According to DFT (LDA), IrAsTe (space group Pca2$_{1}$) (remark: doubtful: it includes the strain energy of another functional's geometry) has a heat of formation of -0.46 eV atom⁻¹.
At the TPSS level, SrCaN12 (space group F222) (remark: doubtful: it includes the strain energy of another functional's geometry) shows a heat of formation of -0.09 eV atom⁻¹.
According to DFT (LDA), BaAgO2 (space group P4/mmm) has a heat of formation of -1.79 eV atom⁻¹.
When Sb2O3 (Pccn) is measured, the formation enthalpy is -1417 kJ/mol for Sb4O6, or -1.469 eV/atom (orthorhombic, single crystal, 298 K). At the MACE-MPA-0 (machine-learned potential) level, orthorhombic antimony trioxide (space group Pccn) shows a heat of formation of -1.50 eV atom⁻¹.
According to SevenNet-0 (machine-learned potential), TiMo$_{3}$CN (space group Imm2) has a heat of formation of -0.59 eV atom⁻¹.
According to AM05, Sb$_{3}$Al$_{2}$N$_{5}$ (space group I-4m2) (remark: doubtful: it includes the strain energy of another functional's geometry) has a heat of formation of -0.01 eV atom⁻¹.
At the rSCAN level, AgSeF$_{6}$ (space group Fm-3m) (remark: doubtful: it includes the strain energy of another functional's geometry) shows a heat of formation of -1.56 eV atom⁻¹.
According to DFT (PBEsol), ordered Hf$_{2}$Zr$_{0.5}$Ti$_{0.5}$N$_{2}$ (space group P2/m) has a heat of formation of -1.55 eV atom⁻¹.